DFT results

r2SCAN meta-GGA gives the trigonal platinum monoboride (10-10) surface (P-3m1) (slab thickness = 15.9 Å) a DOS within ~0.2 eV of E_F of 0.182 states/eV per atom.
DFT-LDA gives hexagonal calcium copper silicide CaCu2Si (P6_3/mmc) a DOS within ~0.2 eV of E_F of 0.377 states/eV per atom.
GGA-PBEsol predicts that the tetragonal lanthanum nickel ruthenium germanide LaNiRuGe2 (100) surface (I-4m2) (slab thickness = 6.1 Å) has a DOS within ~0.2 eV of E_F of 0.546 states/eV per atom.
r2SCAN+SOC predicts that the tetragonal lead telluride Pb8Te (001) surface (I4/mmm) (slab thickness = 10.0 Å) has a DOS within ~0.2 eV of E_F of 0.547 states/eV per atom.
vdW-DF3-opt2 predicts that hexagonal Ti-Ir-Pt compound TiIrPt (P6_3/mmc) has a DOS within ~0.2 eV of E_F of 0.648 states/eV per atom.
r2SCAN meta-GGA predicts that the (100) surface of Hf3AuGa3 (C2/m) (9.6 Å film) has a DOS within ~0.2 eV of E_F of 0.680 states/eV per atom.
HSE12s+SOC predicts that a (10-10) film of Ca2YGa6 (about 13 Å thick ({11-20} on the underlying hexagonal axes)) has a DOS within ~0.2 eV of E_F of 0.422 states/eV per atom.
HSE06 hybrid DFT gives a slab model of the (001) surface of Ag-Cu-Al compound Ag2Cu3Al (~13 Å thick, indexed on the ordered crystal's axes, outermost Ag replaced by Pt) a DOS within ~0.2 eV of E_F of 0.256 states/eV per atom.